When the reaction CH3OH* → CH2OH* + H* on Ir(111) precovered with 1.9 acac per nm² (1.61 nm² cell, acac: acetylacetonate) is calculated with rev-vdW-DF2 (remark: this method missed its lab check on clean surfaces' barriers), the transition-state energy relative to the adsorbed reactant is 0.67 eV and the E_TS − E(separately adsorbed products) is 0.81 eV.

We ran rev-vdW-DF2 on the reaction RhCl3* → RhCl2* + Cl* on Rh(111) precovered with 11.9 H per nm² (1.01 nm² cell) (remark: this method missed its lab check on clean surfaces' barriers) and found that its transition-state energy relative to the adsorbed reactant is 0.26 eV and its E_TS − E(gas-phase reactant) is -3.52 eV.

When the reaction Mo(C6H6)(CO)3* → Mo(C6H6)(CO)2* + CO* on Mo(110) precovered with 11.4 H per nm² (1.75 nm² cell) is calculated with optB88-vdW//rev-vdW-DF2 (remark: the same calculation in rev-vdW-DF2 missed its lab check on clean surfaces' barriers; the barrier may be too high, as the path starts above the reactants' lowest state; only an estimate, as no saddle converged), the transition-state energy relative to the adsorbed reactant is 0.81 eV, the E_TS − E(gas-phase reactant) is -3.42 eV and the transition-state destabilisation relative to the clean surface, both energies referenced to the gas (positive = less stable) is 1.15 eV.